rocksalt tin telluride, Ta_Sn, 1/16 substitution by r2SCAN+rVV10 → calculated energy gap between occupied and unoccupied states 0.000 eV
Sc4InSnC2 (#187), (11-20) surface, film thickness 8.3 Å by r2SCAN → surface energy per unit area 1.55 J m-2